Task: estimate the r2SCAN+rVV10//rev-vdW-DF2 result for the elementary step RuO(OH)* + * → RuO2* + H* on Ru(10-11) (remark: this method puts whole depositions too far uphill).
Answer: reaction energy at infinite separation of the adsorbed species -0.42 eV

Task: estimate the LAK + Landauer transport result for the Σ19 (116)[1-10] symmetric tilt grain boundary in CsCl-type IrAl (remark: the same calculation in r2SCAN missed its lab check on pure metals' clean boundaries).
Answer: area-normalized resistance 7.12 fΩ m², mean probability of electron backscattering at the interface 67.1 % and ballistic Landauer conductance per unit area 0.09423 ×10¹⁵ S/m²

Q: What does PBE0-D3(BJ) give for the gas-phase reaction TaBr → Ta + Br (remark: spin-orbit coupling is treated only roughly; a ground state's spin is unsure)?
A: The initial-state Ta-Br bond length for the ligand that is lost is 2.397 Å, the total Mayer-Wiberg bond order to the leaving ligand is 1.21, the relaxed stretching force constant of the bond being broken is 227 N/m, the sum of Bader atomic charges over the leaving ligand in the reactant is -0.55 e and the electronic dissociation energy to unrelaxed fragments is 371 kJ/mol.

Q: What does HSE06+rVV10 on r2SCAN+rVV10 geometries give for one Co adatom on free-standing monolayer h-BN with a four-atom hole (one N and its three neighbours) whose 6 rim atoms are replaced by O (remark: the same calculation in r2SCAN+rVV10 missed its lab check)?
A: The adsorption energy at the most stable site, relative to the isolated atom (positive = bound) is 0.27 eV, the ΔE_TS for atom permeation, referenced to the gas-phase atom is 0.33 eV, the energy at the global minimum site vs. adatom on the pristine sheet is -0.01 eV and the transition-state energy of through-layer migration, adatom on the pristine layer as reference is 0.59 eV.

Q: What does B2GP-PLYP-D3(BJ)//ωB97X-D3(BJ) give for the gas-phase dissociative ionization e⁻ + pyridine → C5H4N⁺ (SMILES [c]1ccncc1) + H + 2 e⁻ (remark: this method's mean absolute error is over its lab check's limit)?
A: The thermochemical reaction threshold ΔE(0 K) is 13.18 eV.

Task: estimate the HSE result for Ru-site Al in the Ru(0001)/a-SiO2/Ru(0001) junction enriched in O by 1.1 atoms/nm² (in the electrode's outer plane at interface 1, at a site bonded to 1 O + 9 Ru, 10.5×10¹³ per cm²) (remark: one site in one model; run without spin; a hybrid's energy for a metal is a doubtful reference; not checked against measurements).
Answer: defect formation energy, Fermi level at that of the electrode, fcc Al and hcp Ru references -1.95 eV

Q: What does HSE06 on r2SCAN geometries give for an O atom (bonded to 2 In, 1 Ga and 1 Zn; 3.74 Å from the defect) at interstitial H (charge +1; as a hydroxyl; nearest metals In at 2.5 Å, In at 2.7 Å, In at 2.7 Å, Ga at 2.7 Å and Ga at 2.8 Å) in a-InGaZnO4 (remark: such values missed their lab check; a learned potential made the glass)?
A: The C_Q(¹⁷O) is 1.88 MHz.

Task: estimate the DD-PBE0 on HSE06 geometries result for an Al–As defect pair (Al_Si–As_Si) in alpha-quartz silica in P3221, trigonal (charge -1, spin 1/2, about C1 symmetry, nucleus: O with 1 Si at 1.61 Å and 1 As at 1.84 Å, 1.84 Å from the atom with the most spin) (remark: this charge is never the stable one).
Answer: a_iso(¹⁷O) -146 MHz, ¹⁷O anisotropic hfi parameter (A∥ − a)/2 -37.6 MHz, electric quadrupole interaction constant eQV_zz/h of O-17 -5.96 MHz and net spin within the atom's Voronoi cell 0.217 electrons